At the r²SCAN ΔSCF on r²SCAN+rVV10 geometries level, a surface Ni atom (bonded to 4 Si, and to N of the adsorbate; 0.1 Å above the adsorbate-free surface's top heavy atom) beside intact adsorbed N2O on bare NiSi(010), in the setting Pnma, whose b is the shortest axis (coverage 0.89 per nm²) (remark: its lab check passed, but had no case like this; the thin slab distorts; the surface is metastable, as it has a lower form; its calibration, in a metal, may not carry over; at best metastable, as a reacted form is lower; a bond of the surface opens) shows a binding energy of the Ni 2p3/2 photoemission line (zero at the Fermi level, calibrated using one measured line) of 852.96 eV.
According to r²SCAN ΔSCF on r²SCAN+rVV10 geometries, a surface Ni atom (bonded to 6 Al and 4 Ni, and to Si of the adsorbate; 0.1 Å below the adsorbate-free surface's top heavy atom) beside reacted SiHCl3 (split into Cl2HSi (on Ni) and Cl (on Al and Ni)) on clean NiAl(110) (adsorption density 1.08 nm⁻²) (remark: its lab check passed, but had no case like this; other products may be lower) has a binding energy of the Ni 2p3/2 photoemission line (zero at the Fermi level, calibrated using one measured line) of 853.56 eV, a Ni 2p3/2 chemical shift referenced to the substrate's own Ni 2p3/2 line of 0.68 eV, an initial-state Ni 2p3/2 chemical shift referenced to the substrate signal of 0.64 eV and a Ni 2p3/2 core-level shift from the substrate line (final-state part only) of 0.04 eV.
At the RPBE ΔSCF on r²SCAN+rVV10 geometries level, a surface Ni atom (bonded to 9 Ni; level with the surface's top heavy atom; one of 16 alike) of clean Ni(111) surface (remark: its calibration, in a metal, may not carry over; about the mean of a spin-split line) shows a binding energy of the Ni 2p3/2 photoemission line (zero at the Fermi level, calibrated using one measured line) of 851.73 eV.